First-principles data

Q: What does HISS give for a neutral Pt-on-Pd antisite (site 1 of 2) in PtPd3Te8 (C2/m) (36-atom cell)?
A: The DOS within ~0.4 eV of EF is 0.327 states/eV per atom.

Task: estimate the rev-vdW-DF2 result for substitutional antimony on the tellurium site (site 2 of 2) in zirconium ditelluride (P6_3mc, no. 186) (1/16 substitution) (remark: doubtful: the average over energy may be far from the value at the Fermi level itself, and can even change the other way).
Answer: DOS within ~0.4 eV of EF 0.367 states/eV per atom

Task: estimate the TASK result for TiTa (P4/mmm, no. 123).
Answer: DOS within ~0.4 eV of EF 1.507 states/eV per atom

Task: estimate the rVV10 result for substitutional iron on the tantalum site in TaMoS4 (R3m, no. 160) (1/4 substitution).
Answer: DOS within ~0.4 eV of EF 0.186 states/eV per atom

Q: What does r2SCAN give for Pd3Al (P4/mbm, no. 127)?
A: The DOS within ~0.4 eV of EF is 0.540 states/eV per atom.

Q: What does r2SCAN+rVV10 give for Pt5Au (P4/mmm, no. 123)?
A: The DOS within ~0.4 eV of EF is 1.269 states/eV per atom.

Task: estimate the MVS result for substitutional boron on the nitrogen site in Hf4CN (I4_1md, no. 109) (1/6 substitution).
Answer: DOS within ~0.4 eV of EF 0.400 states/eV per atom

Q: What does HSE06 give for Zr6IrSn2 (P-62m)?
A: The DOS within ~0.4 eV of EF is 0.722 states/eV per atom.

Task: estimate the HSE06 result for a neutral vacant titanium site in O3-sodium titanium disulfide (periodic cell with 28 atoms).
Answer: DOS within ~0.4 eV of EF 0.286 states/eV per atom

Task: estimate the HSE06+D3(BJ) result for substitutional tellurium on the selenium site in NbSn3S7Se (P3m1, no. 156) (1/4 substitution).
Answer: DOS within ~0.4 eV of EF 0.146 states/eV per atom

Q: What does r2SCAN give for PdPtSn (P-62m) (remark: doubtful)?
A: The DOS within ~0.4 eV of EF is 0.266 states/eV per atom.

Q: What does LDA give for F substituting for O in Ba2YSnO6 (Fm-3m) (1 in 18)?
A: The DOS within ~0.4 eV of EF is 0.650 states/eV per atom.

Task: estimate the PBEsol result for substitutional calcium on the lanthanum site in Ba3Mg4La (P4/mmm, no. 123) (1/4 substitution).
Answer: DOS within ~0.4 eV of EF 0.994 states/eV per atom

Task: estimate the PBEsol result for Gd substituting for Y in YPd5Te (P4/mmm) (1 in 4).
Answer: DOS within ~0.4 eV of EF 0.359 states/eV per atom, spin polarization around the Fermi energy -0.05 %, total magnetic moment per cell 7.06 Bohr magnetons and maximum local spin moment 6.969 Bohr magnetons

Task: estimate the PBEsol result for a neutral vacant arsenic site in BaCu4As2 (R-3m, no. 166) (periodic cell with 28 atoms).
Answer: DOS within ~0.4 eV of EF 0.333 states/eV per atom

Task: estimate the PBEsol result for CaCu6O8 (Fm-3m, no. 225).
Answer: DOS within ~0.4 eV of EF 0.483 states/eV per atom